r²SCAN run on SrSn4Se2S3 (Imm2) finished: density = 5.121 g/cm³, mean distance to the nearest neighbour = 2.917 Å, lattice constant a = 4.217 Å, lattice constant b = 5.944 Å, lattice constant c = 21.13 Å, mean distance from Se to its 6 nearest neighbours = 3.001 Å
r2SCAN+D3(BJ) run on ScBi2AsSe4Te2 (Cm) finished: density = 6.530 g/cm³, mean distance to the nearest neighbour = 2.775 Å, lattice constant a = 19.72 Å, lattice constant b = 4.028 Å, lattice constant c = 7.142 Å, β of the conventional cell = 96.25 °
r²SCAN run on O8PbZr3 (C222) finished: density = 5.696 g/cm³, mean distance to the nearest neighbour = 2.078 Å, lattice constant a = 5.697 Å, lattice constant b = 10.94 Å, lattice constant c = 5.697 Å, mean distance from Pb to its 6 nearest neighbours = 2.162 Å
r²SCAN run on Fe3OPd (Pm-3m) finished: density = 8.170 g/cm³, mean distance to the nearest neighbour = 2.107 Å, lattice constant a = 3.892 Å, mean distance from the O site to its 6 nearest neighbours = 1.946 Å